Au4InPd7 (P-43m, cubic) was studied in r2SCAN (remark: doubtful: the cell and its end members may not have kept one structure), where its alloy formation enthalpy from the Fm-3m parent compounds AuIn2 and AuPd2 equals -122.4 meV per atom.

Au4In7Pd (P-43m, cubic) was studied in PBEsol (remark: doubtful: the cell and its end members may not have kept one structure), where its alloy formation enthalpy from the Fm-3m parent compounds AuIn2 and AuPd2 equals -43.11 meV per atom.